Calculated properties

wurtzite zinc(II) oxide (space group P6_3mc), Cu_Zn defect, charge +1, spin 1, about C1 symmetry, nucleus: Zn with 4 O at 1.95 to 2.04 Å, 3.21 Å from the atom with the most spin, mean of 3 alike | HSE06 (remark: the isotropic part lacks core polarization) | principal ⁶⁷Zn hyperfine value (smallest in size): -2.65 MHz | principal ⁶⁷Zn hyperfine value (middle in size): -3.33 MHz | principal ⁶⁷Zn hyperfine value (largest in size): -4.08 MHz
amorphous Ga2O3, Ga atom (with a share of the trapped electrons; neighbours O at 1.88, 1.94, 2.04 and 2.07 Å; nearest metal Ga at 2.60 Å; 1.63 Å from the defect) at an O vacancy (charge 0; the missing O was bonded to 3 Ga; nearest metals Ga at 1.4 Å, Ga at 1.6 Å, Ga at 2.1 Å, Ga at 3.0 Å and Ga at 3.4 Å) | HSE06 on r²SCAN geometries (remark: such values missed their lab check; a learned potential made the glass) | quadrupole coupling C_Q of ⁷¹Ga: -22.0 MHz | field-gradient asymmetry η: 0.15
Mo(110) with one threefold-site O atom per two top-layer Mo atoms (2×1 periodicity), surface Mo atom (bonded to O and 10 Mo, and to N of the adsorbate; 1.0 Å below the adsorbate-free surface's top heavy atom; one of 2 alike) beside intact adsorbed ZrCp(NMe2)3, coverage 0.89 per nm² | PBEsol ΔSCF on r²SCAN+rVV10 geometries (remark: its lab check passed, but had no case like this; at best metastable, as a reacted form is lower) | core-level Mo 3d5/2 binding energy (from the Fermi level, calibrated to one measured line): 227.99 eV | core-level Mo 3d5/2 binding-energy shift (relative to the substrate's own line): 0.10 eV
SiF3* -> SiF2* + F* on RhSi(011) with the MnP structure, Si-terminated, in the b < a < c setting | rev-vdW-DF2 | Si-F distance in the transition state (breaking bond): 1.95 Å | magnitude of the transition state's imaginary frequency (rigid slab): 25 cm-1 | net Bader charge on the adsorbate in the transition state: -0.33 e | zero-point correction to the forward barrier: -0.03 eV
hydroxylated m-HfO2(001) (7.6 bridging OH nm⁻²), reaction O-Hf(NMe2)3* + H2O → O-Hf(NMe2)2(OH)* + HNMe2 (co-reactant's ligand exchange; following O-H* + Hf(NMe2)4 → O-Hf(NMe2)3* + HNMe2; the grafted Hf is bonded to two O and one OH of the surface), 1.06 nm² cell | r²SCAN+rVV10 (remark: this method missed its lab check on barriers) | activation barrier (from an intermediate): 0.23 eV | transition-state energy (relative to the separated reactants): -1.01 eV | reverse barrier (from an intermediate): 0.41 eV | overall barrier (largest rise from any state to a later one, desorption included): 1.04 eV
alpha-quartz silicon dioxide (space group P3_221), Tc_Si defect, charge +2, spin 1/2, about C2 symmetry, nucleus: Tc with 4 O at 1.74 to 1.75 Å, part of the defect and with the most spin | HSE06 (remark: transition-metal guests' couplings missed their lab check; the orbital term is left out, and may be large) | axial ⁹⁹Tc hyperfine coupling b (A∥ = a + 2b): 112 MHz
wurtzite GaN with Er on 4.17% of the cation sites, stress-free, one quasi-random Ga46Er2N48 cell, uniform polarization reversal through the layered hexagonal structure | r²SCAN+rVV10 (remark: 4f levels left out) | volume per cation site (at the transition state): 22.59 Å³ | c/a ratio (at the transition state): 1.411 | computed band gap (at the transition state): 1.8 eV
gaseous InH3(NHMe2), name: (dimethylamine)trihydridoindium | CCSD(T)//ωB97X-D3(BJ) (remark: not checked against measurements; the ion is at best metastable) | anion vertical detachment energy (the anion is in loosely held pieces): 1.43 eV
amorphous InGaZnO4 generated with a cooling rate of 270 K/ps, O vacancy (charge +1; the missing O was bonded to 1 In, 1 Ga and 2 Zn; nearest metals Ga at 1.6 Å, Zn at 2.1 Å, In at 2.3 Å, Zn at 2.7 Å and Ga at 3.4 Å) | HSE06 (remark: not checked against measurements; a learned potential made the glass; the structure isn't a minimum in HSE06) | energy relative to the mean of the two neighbouring charge states (positive if this form is never stable): 0.88 eV
ionizing electron–molecule collision e + Te(OH) → OH + Te⁺ + 2e in the gas phase | B2GP-PLYP-D3(BJ)//ωB97X-D3(BJ) (remark: not checked against measurements) | thermochemical threshold energy at 0 K: 11.47 eV
clean Ru(0001) surface, reaction [C2H5O]* + Hf(NMe2)4 → NMe2* + [C2H5O]Hf(NMe2)3 (Hf(NMe2)4 = tetrakis(dimethylamido)hafnium) at a full inhibitor layer of ethanol (bound by EtOH → C2H5O* + ½ H2; 5.7 per nm²), less one molecule per cell,, 1.57 nm² cell | r²SCAN+rVV10 (remark: not checked against measurements) | reaction energy (from the separated reactants to the adsorbed products): -0.30 eV
Cu2O(100) with 5.6 bridging OH/nm² (model of native copper oxide), reaction O-H* + Ru(PhEt)(Et-chd) → O-Ru(Et-chd)(PhEt·H)* (Ru(PhEt)(Et-chd) = (1-ethyl-1,4-cyclohexadiene)(ethylbenzene)ruthenium), 1.43 nm² cell | HSE06-D3(BJ)//r²SCAN+rVV10 (remark: not checked against measurements) | reaction energy (from the separated reactants to the adsorbed products): -0.03 eV
diamond cubic silicon, S_Si defect, charge +1, spin 1/2, about C3v symmetry, nucleus: Si with 3 Si at 2.35 Å and 1 S at 2.45 Å, with the most spin, mean of 3 alike | DD-PBE0 on HSE06 geometries (remark: the isotropic part lacks core polarization) | isotropic ²⁹Si hyperfine coupling a: -24.1 MHz | axial ²⁹Si hyperfine coupling b (A∥ = a + 2b): -12.0 MHz
free-standing (-101) slab of monoclinic (P21/c) Hf0.5Zr0.5O2 with 12 cation layers, Hf and Zr in alternate planes, bare | r²SCAN+rVV10 (remark: not checked against measurements) | mean bond length in cation layer 1 (counted from the surface, mean of both faces): 2.064 Å | mean bond length in cation layer 2 (counted from the surface, mean of both faces): 2.131 Å | mean bond length in cation layer 3 (counted from the surface, mean of both faces): 2.139 Å | mean bond length in cation layer 4 (counted from the surface, mean of both faces): 2.135 Å | mean bond length in cation layer 5 (counted from the surface, mean of both faces): 2.135 Å | mean bond length in cation layer 6 (counted from the surface, mean of both faces): 2.135 Å
β-Si3N4(10-10) terminated with 4.5 NH2 and 4.5 NH groups per nm², reaction NH2* + H2S → SH* + NH3 (surface group's replacement), 1.32 nm² cell | transition-state theory on ωB97M-V//r²SCAN+rVV10 with a CCSD(T) cluster correction (remark: not checked against measurements) | log10 of the rate constant of crossing the barrier in s⁻¹ (from an intermediate, 300 °C): 3.4 | log10 of the rate constant of crossing the barrier in s⁻¹ (from an intermediate, 400 °C): 4.7
HfCl2Br⁻ + Cl dissociation channel of electron attachment to an isolated HfCl3Br molecule | B2GP-PLYP-D3(BJ)//ωB97X-D3(BJ) (remark: not checked against measurements) | thermochemical threshold energy at 0 K: 3.91 eV
non-crystalline In–Ga–Zn oxide with [In]:[Ga]:[Zn] = 10:1:1, In atom (neighbours O at 2.11, 2.14, 2.25, 2.34, 2.38 and 2.41 Å; nearest metal Ga at 3.17 Å; 5.49 Å from the defect) at an O vacancy (charge +1; the missing O was bonded to 3 In and 1 Zn; nearest metals In at 2.2 Å, In at 2.2 Å, Zn at 2.7 Å, In at 2.8 Å and Zn at 3.7 Å) | LAK on r²SCAN geometries (remark: a learned potential made the glass; this form is never the stable one in HSE06) | net s spin on the atom (in its PAW sphere): 0.002 electrons | net p spin on the atom (in its PAW sphere): 0.000 electrons | net d spin on the atom (in its PAW sphere): 0.000 electrons
slab model of the tetragonal ZrO2 (112) surface (P42/nmc, free-standing, 8 cation layers), indexed on a 3.6 × 3.6 × 5.2 Å cell, at +3% biaxial strain, bare | r²SCAN+rVV10 (remark: not checked against measurements; it may have no barrier to the lower form; only metastable; the k-mesh can miss a band edge) | electron affinity (from the bulk band edge, mean of both faces): 1.71 eV
4H-silicon carbide (space group P6_3mc), V_C–Si_C, 4H polytype, charge -1, spin 1/2, on the quasi-cubic site of C and the quasi-cubic site of C, about C1 symmetry, nucleus: Si with 4 C at 1.89 to 1.90 Å, 6.07 Å from the atom with the most spin | DD-PBE0 on HSE06 geometries (remark: the isotropic part lacks core polarization) | isotropic ²⁹Si hyperfine coupling a: -21.9 MHz | axial ²⁹Si hyperfine coupling b (A∥ = a + 2b): -2.95 MHz
non-crystalline In–Ga–Zn oxide with [In]:[Ga]:[Zn] = 2:1:2, Ga atom (with a share of the trapped electrons; neighbours O at 1.90, 1.94 and 1.97 Å; nearest metal In at 2.75 Å; 1.58 Å from the defect) at an O vacancy (charge 0; the missing O was bonded to 3 In and 1 Ga; nearest metals Ga at 1.6 Å, In at 1.9 Å, In at 2.4 Å, In at 2.4 Å and Ga at 3.5 Å) | LAK ΔSCF on r²SCAN geometries (remark: not checked against measurements; a learned potential made the glass) | core-level Ga 2p binding-energy shift (relative to its element's mean in the defect-free film): -0.31 eV
a-Al2O3 slab with 7.2 surface OH per nm², reaction C2H5S* + H2 → EtSH + H* at a full inhibitor layer of ethanethiol (bound by EtSH + OH* → C2H5S* + H2O; 4.5 per nm²), 1.11 nm² cell | rev-vdW-DF2//r²SCAN+rVV10 (remark: r2SCAN+rVV10 missed its lab check on layers' densities and losses; an approximate top, which may be no true saddle; one patch of a glass that a learned potential made; the slab has a lower form) | activation barrier (from the adsorbed state): 1.48 eV | transition-state energy (relative to the separated reactants): 1.44 eV
HF2⁻-mediated Zr–O bond scission in the ZrO2 model cluster ZrF3-OZr(OH)3 in water, 3 further explicit waters, etchant at 1 mol/L, a path on which the metal first binds the new group | r²SCAN-D4/SMD//B3LYP-D4 (remark: this method missed its lab check; the change with temperature is unreliable; the metal has fewer neighbors than in many solids, so may react far more easily than its film; the metal may hold too few waters; ωB97M-V's barriers on metals are below measured ones; forms with a further bridge, which can be much lower, were left out) | log10 of the Eyring rate per bond in s⁻¹ (80 °C, 1 mol/L of etchant): 6.0
2H-MoS2 (space group P63/mmc), Be on Mo's site | HSE06 (remark: this charge state isn't settled) | distance from the Be atom to its nearest neighbour, S (charge -4): 2.01 Å | displacement of the Be atom from the lattice site (charge -4): 0.73 Å
gas-phase AlH2(SH) fragmentation yielding AlH2 and SH | B2GP-PLYP-D3(BJ)//ωB97X-D3(BJ) (remark: not checked against measurements) | bond dissociation energy at 0 K: 4.07 eV
hexagonal lanthana (space group P-3m1), Sb_La defect, in its lowest form at each charge | DD-r²SCAN (remark: not checked against measurements) | lowest principal value of the elastic dipole (positive if it expands the crystal) (charge -2, Fermi level at the valence band top): 8.9 eV | middle principal value of the elastic dipole (positive if it expands the crystal) (charge -2, Fermi level at the valence band top): 17.2 eV | highest principal value of the elastic dipole (positive if it expands the crystal) (charge -2, Fermi level at the valence band top): 22.7 eV
wurtzite gallium(III) nitride, F_i–P_N, charge 0, spin 1/2, about Cs symmetry, nucleus: F with 1 P at 2.07 Å, 3 Ga at 2.08 to 2.11 Å and 2 N at 2.36 Å, part of the defect, 2.07 Å from the atom with the most spin | DD-PBE0 on HSE06 geometries (remark: this charge is never the stable one) | isotropic ¹⁹F hyperfine coupling a: 536 MHz | axial ¹⁹F hyperfine coupling b (A∥ = a + 2b): 256 MHz | net spin on the atom (in its Voronoi cell): 0.133 electrons
an O vacancy with added H near the interface of SiO2 on the polar faces of GaN, 0.7 Å into the amorphous SiO2 from interface 1, the Ga face, (0001), of GaN against SiO2 | r2SCAN (remark: one site in one model; the passivant doesn't stay bonded at the defect; the same calculation in HSE06 missed its lab check) | transition level above valence band of GaN (+3/+1): 0.46 eV
amorphous In-Ga-Zn oxide (In:Ga:Zn = 2:3:1), O atom (bonded to 3 In; 3.48 Å from the defect) at interstitial H (charge -1; as H on metal; nearest metals Ga at 1.6 Å, In at 2.2 Å, Ga at 3.0 Å, Zn at 3.0 Å and Ga at 3.3 Å) | r2SCAN (remark: such values missed their lab check; a learned potential made the glass; usually not the lowest form at this charge; includes a lasting rearrangement of the glass; the sign means little, as η is near 1) | quadrupole coupling C_Q of ¹⁷O: 4.23 MHz | field-gradient asymmetry η: 0.96
a 5-layer stack of WSe2 in AbA BcB AbA CaC AcA stacking, sites lettered from the bottom, anions in capitals | r²SCAN+rVV10 | lattice constant (fixed at the lone layer's): 3.303 Å
isolated Sn atom on defective free-standing ML 1H-TaS2 (one V_S, upper S sublayer), where it lands from above | rev-vdW-DF2 (remark: the same calculation in r2SCAN+rVV10 missed its lab check) | height above the sheet's mid-plane: 2.58 Å
interstitial H in amorphous In-Zn oxide (In:Zn = 5:1), 174-atom sample no. 5 | HSE06 (relaxed in HSE06) (remark: a learned potential made the glass; not checked against measurements; the RPA puts such levels lower in energy) | transition level below conduction band (+1/-1, between each charge's most stable site, counting only the hydride at -1): -1.23 eV | transition level below conduction band (+1/-1, between each charge's most stable site): -0.72 eV
oxygen vacancy (V_O) in amorphous indium gallium zinc oxide with In:Ga:Zn = 3:2:1, 174-atom sample no. 8 | HSE06 (remark: a learned potential made the glass; not checked against measurements; the RPA puts such levels lower in energy) | transition level below conduction band (+2/0, between each charge's most stable site): 0.01 eV